Relaxed structures from a DFT study of the reaction As4(g) → As4* (adsorption of a growth species) on clean AlAs(001)-c(4×4)β

They can include metastable forms, forms that only their symmetry keeps from distorting, and reference structures, such as a clean host or a free molecule. Many lattices were held, and may come from another functional. Learned potentials proposed many of the starting structures, and made any amorphous part.

A slab (24 Al, 42 As and 12 H atoms), relaxed in r2SCAN+rVV10 with the first 28 atoms held:
78
Lattice="11.331 0 0 0 11.331 0 0 0 27.5" pbc="T T F"
H 0.594 0.594 6
H 6.259 0.594 6
H 2.239 2.239 6
H 7.904 2.239 6
H 5.072 5.072 6
H 10.737 5.072 6
H 0.594 6.259 6
H 6.259 6.259 6
H 2.239 7.904 6
H 7.904 7.904 6
H 5.072 10.737 6
H 10.737 10.737 6
As 1.416 1.416 6.994
As 7.082 1.416 6.994
As 4.249 4.249 6.994
As 9.915 4.249 6.994
As 1.416 7.082 6.994
As 7.082 7.082 6.994
As 4.249 9.915 6.994
As 9.915 9.915 6.994
Al 2.833 0 8.41
Al 8.498 0 8.41
Al 0 2.833 8.41
Al 5.665 2.833 8.41
Al 2.833 5.665 8.41
Al 8.498 5.665 8.41
Al 0 8.498 8.41
Al 5.665 8.498 8.41
As 9.91 1.427 9.828
As 4.228 1.476 9.825
As 1.476 4.228 9.825
As 7.108 4.215 9.822
As 4.214 7.108 9.823
As 9.919 7.129 9.819
As 1.428 9.91 9.828
As 7.127 9.92 9.821
Al 5.698 0.057 11.187
Al 5.617 5.617 11.193
Al 0.057 5.703 11.185
Al 0.036 0.036 11.265
Al 2.887 2.887 11.32
Al 8.556 2.866 11.257
Al 2.865 8.558 11.259
Al 8.631 8.632 11.252
As 7.113 7.114 12.406
As 10.035 4.252 12.583
As 4.245 10.038 12.59
As 7.114 1.446 12.667
As 1.453 1.453 12.676
As 1.446 7.116 12.669
As 4.272 4.273 12.815
As 9.999 9.997 12.81
Al 8.536 5.717 13.752
Al 5.713 8.535 13.75
Al 2.879 0.06 14.131
Al 0.057 2.888 14.119
Al 8.621 0.222 14.176
Al 5.625 2.686 14.181
Al 2.684 5.625 14.183
Al 0.221 8.619 14.183
As 7.187 4.395 15.273
As 9.831 7.071 15.293
As 4.394 7.186 15.274
As 7.072 9.831 15.287
As 4.211 1.386 15.708
As 10.041 1.551 15.663
As 1.382 4.211 15.706
As 1.546 10.037 15.679
As 6.194 6.193 16.698
As 8.015 8.019 16.733
As 8.949 3.459 16.776
As 10.778 5.302 16.781
As 3.462 8.947 16.778
As 5.302 10.777 16.776
As 10.767 9.581 18.548
As 8.9 11.138 18.521
As 10.99 0.431 19.566
As 9.556 10.077 20.606

A slab (24 Al, 42 As and 12 H atoms), relaxed in r2SCAN+rVV10 with the first 28 atoms held:
78
Lattice="11.331 0 0 0 11.331 0 0 0 27.5" pbc="T T F"
H 0.594 0.594 6
H 6.259 0.594 6
H 2.239 2.239 6
H 7.904 2.239 6
H 5.072 5.072 6
H 10.737 5.072 6
H 0.594 6.259 6
H 6.259 6.259 6
H 2.239 7.904 6
H 7.904 7.904 6
H 5.072 10.737 6
H 10.737 10.737 6
As 1.416 1.416 6.994
As 7.082 1.416 6.994
As 4.249 4.249 6.994
As 9.915 4.249 6.994
As 1.416 7.082 6.994
As 7.082 7.082 6.994
As 4.249 9.915 6.994
As 9.915 9.915 6.994
Al 2.833 0 8.41
Al 8.498 0 8.41
Al 0 2.833 8.41
Al 5.665 2.833 8.41
Al 2.833 5.665 8.41
Al 8.498 5.665 8.41
Al 0 8.498 8.41
Al 5.665 8.498 8.41
As 9.911 1.427 9.828
As 4.229 1.475 9.825
As 1.476 4.227 9.825
As 7.109 4.214 9.823
As 4.215 7.107 9.823
As 9.92 7.128 9.82
As 1.428 9.91 9.828
As 7.128 9.92 9.82
Al 5.7 0.056 11.186
Al 5.617 5.616 11.192
Al 0.058 5.7 11.185
Al 0.037 0.035 11.266
Al 2.888 2.886 11.321
Al 8.557 2.864 11.258
Al 2.865 8.556 11.258
Al 8.633 8.631 11.252
As 7.115 7.113 12.405
As 10.037 4.247 12.586
As 4.247 10.036 12.587
As 7.116 1.444 12.669
As 1.454 1.452 12.677
As 1.447 7.113 12.668
As 4.274 4.27 12.815
As 9.999 9.998 12.811
Al 5.714 8.534 13.749
Al 8.534 5.712 13.751
Al 2.883 0.058 14.128
Al 0.059 2.883 14.126
Al 8.62 0.22 14.181
Al 5.625 2.683 14.183
Al 2.685 5.621 14.182
Al 0.22 8.616 14.179
As 7.188 4.391 15.273
As 9.83 7.067 15.291
As 4.396 7.181 15.269
As 7.071 9.827 15.289
As 4.213 1.382 15.71
As 10.041 1.547 15.672
As 1.384 4.208 15.709
As 1.553 10.032 15.672
As 6.193 6.188 16.697
As 8.014 8.013 16.732
As 8.948 3.457 16.779
As 10.778 5.299 16.78
As 3.466 8.94 16.775
As 5.304 10.772 16.78
As 10.676 9.59 18.457
As 8.843 11.187 18.514
As 10.936 0.366 19.616
As 9.453 9.981 20.533
